{"compound": "Ge6SiC", "space_group": "No. 156", "system": "In dopant on a Ge site (site 3 of 6), 1 out of 24", "method": "DFT (PBEsol)", "density of states within about 0.4 eV of the Fermi level [states/eV per atom]": 0.147}
{"compound": "D022 NbAl3", "system": "Mn dopant on a Nb site, Mn doping level: 11.1%", "method": "DFT (PBEsol)", "density of states within about 0.4 eV of the Fermi level [states/eV per atom]": 0.180, "spin polarisation near the Fermi level [%]": 8.40, "net spin moment of the cell [μB]": 1.828, "largest spin moment on one atom [μB]": 2.037}
{"compound": "SiAl7", "space_group": "No. 123", "system": "Sn dopant on a Si site, 1 out of 8", "method": "DFT (r2SCAN)", "density of states within about 0.4 eV of the Fermi level [states/eV per atom]": 0.390}
{"compound": "ordered Sn0.25Si0.75", "space_group": "No. 166", "method": "DFT (PBEsol)", "density of states within about 0.4 eV of the Fermi level [states/eV per atom]": 0.105}